| crystal | symmetry | theory | formation enthalpy [eV per atom] | measured |
|---|---|---|---|---|
| CuK₂LiTe₂ | P4̄m2 | r²SCAN+rVV10 | -0.9 | - |
| ZrCl₃ (zirconium trichloride) | P6₃/mcm | r²SCAN+rVV10 | -2.1 | ZrCl3 (phase not stated): formation enthalpy -171 kcal/mol (298 K) |
| BaF₅La | I4₁md | r²SCAN | -4.3 | - |
| BaMgTi2O6 | R3 | r²SCAN | -3.2 | - |
| GdSSeY | R3m | r²SCAN | -2.2 | - |
| F₆HgLuRb | P6̄ | r²SCAN | -3.1 | - |
| HgLi₂Sn | F4̄3m | r²SCAN+rVV10 | -0.4 | - |
| B₆LiTa₂ | P6/mmm | GGA-PBE | -0.6 | - |
| cubic perovskite AgF₃Mg | Pm3̄m | HSE | -2.6 | - |
| MnSb₃V₂ | P6₃/mmc | r²SCAN | -0.2 | - |
| ThPtAsN | P4/nmm | r²SCAN | -1.1 | - |
| Ba₂Cu₂La₂O₁₁Ti₂ | P4/mmm | r²SCAN | -3.0 | - |
| AuLu₂RhSb₂ | I4̄2d | GGA-PBE | -0.9 | - |
| Cs₂EuSiTe₄ | I4̄2m | GGA-PBE | -0.9 | - |
| Er₂Rh₃Zn | P3̄m1 | r²SCAN | -0.8 | - |
| AuHg₃Y₄ | P4/mmm | r²SCAN | -0.7 | - |